With r2SCAN meta-GGA, we obtain for Sc$_5$Sb$_4$Se (space group Immm, no. 71) a shear modulus of 45 GPa and a Young's modulus of 111 GPa.

With r2SCAN meta-GGA, we obtain for MoCrAl$_3$Si (space group C2, no. 5) a largest atomic moment of 2.56 μB and a lead of parallel spins over the best other order of -43.1 meV per magnetic atom.

With r2SCAN+U, we obtain for V$_3$As$_2$O$_9$ (space group P4bm, no. 100) a density of 4.16 g/cm³ and an energy above competing phases of 30 meV/atom.

Calculations on Ag$_3$BiRu$_2$(SO$_4$)$_6$ (space group P-1, no. 2) with r2SCAN meta-GGA yield a volume of 13.4 Å³/atom.

With r2SCAN+rVV10, we obtain for Na$_8$Ta$_2$WSe$_{12}$ (space group Cc, no. 9) a volume of 26.9 Å³/atom.

With r2SCAN meta-GGA, we obtain for Er$_4$Ir$_3$Pt$_9$ (space group Pm-3m, no. 221) a formation energy of -0.99 eV/atom.

With r2SCAN+rVV10, we obtain for an Er$_2$RhSi$_3$(1 1 1) slab (space group Fmmm, no. 69) a surface energy of 1.51 J/m2.

Calculations on Zr$_4$O$_6$(OH)$_4$·H$_2$O (space group C2/c, no. 15) with r2SCAN+rVV10 yield a hole self-trapping energy of 1.25 eV, a depth of the self-trapped hole's level of 2.98 eV and a depth of the level of a hole self-trapped on O of 2.98 eV.

With r2SCAN+rVV10, we obtain for KNaNi$_2$Rh$_2$AlSi$_3$ (space group P4/nmm, no. 129) a formation energy of -0.47 eV/atom.

With the study of a defect (r2SCAN+rVV10, against HSE06's band edges), we obtain for interstitial H ($\mathrm{H_{i}}$) in Zn$_3$BeTe$_4$ (space group P-43m, no. 215) a defect's formation energy in mid-gap, under the growth that favours it of 1.63 eV.

Calculations on ThZnAsN (space group P4/nmm, no. 129) (elements: metals) with r2SCAN meta-GGA yield an energy of the cheapest swap of two unlike atoms of 3.53 eV.

With r2SCAN meta-GGA, we obtain for Zr$_{23}$O$_4$N$_{28}$ (space group C2/m, no. 12) a formation energy of -1.95 eV/atom.

Calculations on a Nb$_3$In(1 1 1) slab (space group Pm-3n, no. 223) with r2SCAN meta-GGA yield a work function of 3.91 eV.

With HSE06+D3, we obtain for PdCO$_3$ (space group P2$_1$/m, no. 11) a calculated least direct gap of 1.98 eV and a density of 4.67 g/cm³.

Calculations on a TiCoP(2 1 0) slab (space group Pnma, no. 62) with RPBE yield an adsorption energy of N by RPBE of -0.31 eV.

With r2SCAN+U, we obtain for CsCu$_3$Co$_4$Mn$_2$O$_{12}$ (space group C2/m, no. 12) a density of 5.35 g/cm³ and an energy above competing phases of 9 meV/atom.

Calculations on Li$_{12}$Mg$_3$Hf$_2$Zr$_7$N$_{18}$ (space group Cm, no. 8) with r2SCAN meta-GGA yield a magnetic moment of 0.00 μB/atom.

Calculations on CsPt$_3$In$_5$Ga (space group P-3m1, no. 164) with r2SCAN+rVV10 yield a calculated band gap of 0.00 eV.

Calculations on CoSn$_4$ (space group Ccce, no. 68) with r2SCAN meta-GGA yield a density of 7.92 g/cm³, an energy above competing phases of 87 meV/atom, a cohesive energy of 3.47 eV/atom and a states at Fermi level of 0.38 per eV per atom.

Calculations on NaZn13-type BaCu$_{13}$ with r2SCAN meta-GGA yield a magnetic moment of 0.00 μB/atom.

Calculations on a NaPb$_3$SnV$_3$O$_{12}$(0001) slab (space group P-3, no. 147) (slab: large) with the study of adsorption in HSE06 (starting from r2SCAN's structures) yield an adsorption energy of OH by HSE06 of 1.34 eV.

With r2SCAN+U, we obtain for CaV4O8 (space group Cm) a shear modulus of 38 GPa and a Young's modulus of 96 GPa.

Calculations on a NdAgCl$_4$(10-12) slab (space group P3, no. 143) with r2SCAN+rVV10 yield a surface energy of 0.45 J/m2.

With r2SCAN meta-GGA, we obtain for Hf$_4$Au$_3$AlN$_2$ (space group P-3m1, no. 164) a shear modulus of 71 GPa and a Young's modulus of 186 GPa.